Simulation summary

At the harmonic transition-state theory on r2SCAN+rVV10//rev-vdW-DF2 level, the reaction Ru(EtCp)(dmpd)* → Ru(cyclo[C(CH2CH3)CCHCHCH])(dmpd)* + H* on Ru(10-15) (dmpd: 2,4-dimethylpentadienyl) (remark: the same calculation in rev-vdW-DF2 missed its lab check on barriers; the barrier may be far too high, as the path may not begin at the reactant's lowest pose; no saddle, as the path falls straight to the products) shows a log10 k_fwd (s⁻¹) at 200 °C of 9.9, a log10 k_fwd (s⁻¹) at 300 °C of 10.4 and a log10 k_fwd (s⁻¹) at 400 °C of 10.7.
At the r2SCAN with HSE06 band edges level, the point defect K_i in Al2MgO4 spinel (Fd-3m) (remark: a lower state may be missing) shows a max. stable charge state q of 1 e and a lowest stable defect charge state of 0.00 e.